Computed values

Si junction formed by driving in As from a 45 nm, 5×10²⁰ cm⁻³ doped layer into a background of 6×10¹⁷ cm⁻³ In at 1250 °C for 0.0012 s with the interstitial population scaled by 5
functional: VASP (LDA)
resistance per square: 120 Ω/sq
surface concentration of electrically active dopant: 27.9 10¹⁹ cm⁻³

post-anneal Si (55 nm layer with [P] = 1×10²¹ cm⁻³, substrate [B] = 5×10¹⁸ cm⁻³, T = 1250 °C, t = 0.001 s, interstitial concentration multiplier 1.5)
functional: our DFT code (PBEsol)
resistance per square: 85.0 Ω/sq
surface concentration of electrically active dopant: 42.6 10¹⁹ cm⁻³

silicon with an initial As concentration of 5×10²⁰ cm⁻³ in the top 40 nm and 1×10¹⁸ cm⁻³ background B, after 0.0013 s of diffusion at 1250 °C and 5 times the interstitial level
functional: VASP (LDA)
resistance per square: 135 Ω/sq
surface concentration of electrically active dopant: 27.9 10¹⁹ cm⁻³

Si:P (29 nm, 3×10¹⁹ cm⁻³) on Si:Ga (3×10¹⁷ cm⁻³) after 1250 °C/0.028 s annealing
functional: our DFT code (PBEsol)
resistance per square: 880 Ω/sq
surface concentration of electrically active dopant: 3.00 10¹⁹ cm⁻³